Computed values

rVV10 predicts that NbVO5 (Pmn21) (remark: doubtful: the cell and its end members may not have kept one structure) has an E_mix (ref. V₂O₅ and Nb₂O₅, both Pmmn) of 20.39 meV atom⁻¹.